{"compound": "Hf₂N₂S", "space_group": "P6₃/mmc", "system": "(112̄0) surface, d_slab = 7.1 Å", "method": "DFT (PBEsol)", "mean distance to the nearest neighbour [Å]": 2.157, "distance between the film's outermost nuclei [Å]": 7.367, "shortest distance between two atoms [Å]": 2.029}
{"compound": "CdCl2", "space_group": "R-3m", "system": "sheet, 3 layers", "method": "r²SCAN+D3(BJ)", "mean distance to the nearest neighbour [Å]": 2.643, "height between the outermost atoms [Å]": 14.66, "mean spacing of the layers [Å]": 5.880}
{"compound": "Ni₃In₂Bi₂", "space_group": "C2/m", "system": "(001) surface, d_slab = 10.2 Å", "method": "r2SCAN meta-GGA", "mean distance to the nearest neighbour [Å]": 2.575, "distance between the film's outermost nuclei [Å]": 8.838, "shortest distance between two atoms [Å]": 2.467}
{"compound": "δ-TaNi₃", "system": "(001) surface, d_slab = 4.5 Å", "method": "r2SCAN meta-GGA", "mean distance to the nearest neighbour [Å]": 2.447, "distance between the film's outermost nuclei [Å]": 2.589, "shortest distance between two atoms [Å]": 2.431}
{"compound": "WMoO₆", "space_group": "Amm2", "system": "sheet, 1L", "method": "rev-vdW-DF2", "mean distance to the nearest neighbour [Å]": 1.809, "height between the outermost atoms [Å]": 6.401, "lattice constant a [Å]": 3.746, "lattice constant b [Å]": 3.772}
{"compound": "HfWN₂", "space_group": "P6̄m2", "system": "(112̄0) surface, d_slab = 5.5 Å", "method": "DFT (PBE)", "mean distance to the nearest neighbour [Å]": 2.120, "distance between the film's outermost nuclei [Å]": 4.437, "shortest distance between two atoms [Å]": 2.033}
{"compound": "Ga₂AlBi₃", "space_group": "I4̄m2", "system": "(100) surface, d_slab = 9.0 Å", "method": "DFT (PBEsol)", "mean distance to the nearest neighbour [Å]": 2.735, "distance between the film's outermost nuclei [Å]": 7.372, "shortest distance between two atoms [Å]": 2.719}
{"compound": "MgZnSe₂", "space_group": "P3m1", "system": "(112̄0) surface, d_slab = 4.1 Å", "method": "DFT (PBEsol)", "mean distance to the nearest neighbour [Å]": 2.405, "distance between the film's outermost nuclei [Å]": 2.573, "shortest distance between two atoms [Å]": 2.373}
{"compound": "ZrNbN2", "space_group": "P-6m2", "system": "(11-20) surface, 7.6 Å film", "method": "DFT (PBEsol)", "mean distance to the nearest neighbour [Å]": 2.115, "distance between the film's outermost nuclei [Å]": 6.118, "shortest distance between two atoms [Å]": 2.014}
{"compound": "Hf₂Ti₇", "space_group": "Amm2", "system": "(010) surface, d_slab = 13.6 Å", "method": "DFT-LDA", "mean distance to the nearest neighbour [Å]": 2.657, "distance between the film's outermost nuclei [Å]": 11.33, "shortest distance between two atoms [Å]": 2.532}
{"compound": "strontium sulfide", "system": "(110) film, ≈8 Å thick, Sr → Ba substitution at the outermost Sr sites", "method": "DFT (PBEsol)", "mean distance to the nearest neighbour [Å]": 2.941, "height between the outermost atoms [Å]": 6.412, "distance from a replaced site to the nearest atom of the rest of the film [Å]": 2.985}
{"compound": "silicon", "system": "(001) film, ≈10 Å thick, Si → Pb substitution at the outermost Si sites", "method": "DFT (PBEsol)", "mean distance to the nearest neighbour [Å]": 2.489, "height between the outermost atoms [Å]": 10.67, "distance from a replaced site to the nearest atom of the rest of the film [Å]": 2.775}
{"compound": "zinc selenide", "system": "(110) film, ≈12 Å thick, Se → O substitution at the outermost Se sites", "method": "DFT (PBEsol)", "mean distance to the nearest neighbour [Å]": 2.207, "height between the outermost atoms [Å]": 8.675, "distance from a replaced site to the nearest atom of the rest of the film [Å]": 1.936}
{"compound": "nickel germanide", "system": "(001) film, ≈9 Å thick, Ge → Al substitution at the outermost Ge sites", "method": "DFT (PBE)", "mean distance to the nearest neighbour [Å]": 2.349, "height between the outermost atoms [Å]": 7.167, "distance from a replaced site to the nearest atom of the rest of the film [Å]": 2.337}
{"compound": "AlB2-type NbB2", "space_group": "P6/mmm", "system": "(11-20) surface, 9.3 Å film", "method": "DFT (PBEsol)", "mean distance to the nearest neighbour [Å]": 1.975, "distance between the film's outermost nuclei [Å]": 7.723, "shortest distance between two atoms [Å]": 1.730}
{"compound": "SnCdSSe", "space_group": "R3m", "system": "sheet, 1L", "method": "rVV10", "mean distance to the nearest neighbour [Å]": 2.636, "height between the outermost atoms [Å]": 5.066, "lattice constant a [Å]": 4.177}
{"compound": "InN", "space_group": "F-43m", "system": "(110) surface, 14.1 Å film", "method": "r2SCAN meta-GGA", "mean distance to the nearest neighbour [Å]": 2.136, "distance between the film's outermost nuclei [Å]": 12.47, "shortest distance between two atoms [Å]": 2.064}
{"compound": "fcc cobalt", "system": "(001) surface, d_slab = 8.8 Å", "method": "DFT (PBE)", "mean distance to the nearest neighbour [Å]": 2.453, "distance between the film's outermost nuclei [Å]": 6.949, "shortest distance between two atoms [Å]": 2.444}
{"compound": "Hf₃ZrSe₈", "space_group": "P2/m", "system": "sheet, N = 2 layers", "method": "PBE+D3(BJ)", "mean distance to the nearest neighbour [Å]": 2.669, "height between the outermost atoms [Å]": 9.268, "mean spacing of the layers [Å]": 6.091}
{"compound": "WMo", "system": "(001) film, around 10 Å thick, {211} surface in the parent cubic setting, substitutional Ge on the outermost W sites", "method": "DFT (PBEsol)", "mean distance to the nearest neighbour [Å]": 2.656, "height between the outermost atoms [Å]": 8.730, "distance from a replaced site to the nearest atom of the rest of the film [Å]": 2.614}
{"compound": "anatase-type ZrO2", "space_group": "I41/amd", "system": "(001) surface, 10.8 Å film", "method": "DFT (PBE)", "mean distance to the nearest neighbour [Å]": 2.078, "distance between the film's outermost nuclei [Å]": 9.056, "shortest distance between two atoms [Å]": 2.072}
{"compound": "TlGaSeTe", "space_group": "P6₃mc", "system": "sheet, 1L", "method": "PBE+D3(BJ)", "mean distance to the nearest neighbour [Å]": 2.656, "height between the outermost atoms [Å]": 5.305, "lattice constant a [Å]": 4.063}
{"compound": "CsRb", "space_group": "P4/mmm", "system": "(100) surface, d_slab = 10.4 Å", "method": "DFT (PBE)", "mean distance to the nearest neighbour [Å]": 5.175, "distance between the film's outermost nuclei [Å]": 7.869, "shortest distance between two atoms [Å]": 5.120}
{"compound": "Mo₂S₂SeTe", "space_group": "Pm", "system": "sheet, N = 2 layers", "method": "PBE+D3(BJ)", "mean distance to the nearest neighbour [Å]": 2.475, "height between the outermost atoms [Å]": 10.05, "mean spacing of the layers [Å]": 6.511}